1. near-interface Si vacancy in SiO₂/Si₀.₅Ge₀.₅(001) with the Si₀.₅Ge₀.₅ strained to match Si, 4.9 Å into the Si0.5Ge0.5 from interface 1, at a site bonded to 2 Ge + 2 Si: HISS (remark: one site in one model; a nearby site is lower; a lower state of another sort isn't counted; a broken-symmetry spin state; the same calculation in HSE06 missed its lab check) 0/-1 CTL relative to the Si₀.₅Ge₀.₅ VBM 0.41 eV